Q: What does r2SCAN+rVV10 give for CrMn$_2$Te$_6$ (P$\bar{3}$1m)?
A: The E$_f$ is -0.41 eV per atom.

Q: What does r2SCAN+rVV10 give for C$_{11}$H$_{10}$N$_2$O$_2$ (P2$_1$)?
A: The average C Bader charge is 0.36 e, the average H Bader charge is 0.12 e, the average O Bader charge is -1.25 e and the average N Bader charge is -1.33 e.

Task: estimate the r2SCAN+rVV10 result for TaSeS (R3m).
Answer: K 36.6 GPa

Q: What does r2SCAN+U shifted to the HSE06 gap give for MoCaF$_5$ (C2/c)?
A: The n(0) is 1.51, the clamped-ion dielectric permittivity ε(∞) is 2.28, the index of refraction n for 589 nm light is 1.52, the birefringence in the long-wavelength limit is 0.030, the birefringence Δn at 589 nm is 0.031 and the constringence is 58.

Task: estimate the r2SCAN result for IrCa$_2$Ge$_2$ (P4/mbm).
Answer: V/N 20.3 Å3/atom

Task: estimate the r2SCAN+rVV10 result for C8H10Cu2I3NO2 (P-1).
Answer: mean Bader atomic volume of nitrogen 11.2 Å3, mean Bader atomic volume of hydrogen 6.2 Å3, mean Bader atomic volume of copper 15.1 Å3, mean Bader atomic volume of carbon 9.5 Å3, mean Bader atomic volume of oxygen 15.8 Å3 and mean Bader atomic volume of iodine 45.8 Å3

Q: What does HSE06 give for C$_{16}$H$_{11}$AgF$_2$N$_3$O$_2$P (P$\bar{1}$)?
A: The theoretical minimum direct band gap is 2.63 eV and the theoretical electronic band gap E$_g$ with SOC included is 2.61 eV.

Q: What does r2SCAN give for YGaSi (P63/mmc)?
A: The width of the hyperbolic frequency range is 0.00 eV and the mean imaginary part of the interband dielectric function from 800 to 2500 nm is 40.

Q: What does r2SCAN give for SnPt$_5$Mn (P4/mmm)?
A: The N(E$_F$) with SOC is 0.50 per eV per atom.

Task: estimate the r2SCAN result for ZnPtMn$_2$ (F$\bar{4}$3m).
Answer: unscreened plasma frequency 5.84 eV, rms electron group velocity at E$_F$ 5.70 ×10⁵ m/s, ρλ 8.73 ×10⁻¹⁶ Ω m² and degree of spin polarization of the current -8 %

Task: estimate the r2SCAN result for Sn$_3$AlTi$_5$ (P6$_3$/mcm).
Answer: magnetic moment 0.00 μ_B/atom

Q: What does r2SCAN give for ScPd7 (Fm-3m)?
A: The reflectance at 450 nm is 57 %, the reflectance at 550 nm is 56 %, the reflectance at 633 nm is 59 % and the reflectance at 650 nm is 60 %.

Q: What does r2SCAN give for Sc3WB7 (Cmcm)?
A: The σ$_{abs}$/V for a small spherical nanoparticle in water at λ = 400–700 nm is 13 μm²/μm³ and the σ$_{abs}$/V for a small spherical nanoparticle in water at λ = 700–1350 nm is 6.0 μm²/μm³.

Task: estimate the r2SCAN result for MgNiIrSn (I-4m2).
Answer: Ni quadrupolar coupling constant C$_Q$ (absolute value) 2.82 MHz, highest ν$_{NQR}$(Ni) 1.41 MHz, tin electric field gradient (V$_{zz}$) -1.25 ×10²¹ V/m² and η of the EFG at Sn 0.00

Task: estimate the r2SCAN result for Ca3Pt2In3 (P-62m).
Answer: Pt 5d orbital occupancy per atom 9.4, band center ε_5d − E$_F$ of occupied Pt states -2.94 eV, In 5s orbital occupancy per atom 1.4, band center ε_5s − E$_F$ of occupied In states -5.40 eV, In 5p orbital occupancy per atom 2.4 and band center ε_5p − E$_F$ of occupied In states -2.25 eV

Q: What does r2SCAN give for dhcp lanthanum metal (P6$_3$/mmc)?
A: The reflectance at 450 nm is 71 %, the reflectance at 550 nm is 75 %, the reflectance at 633 nm is 73 % and the reflectance at 650 nm is 73 %.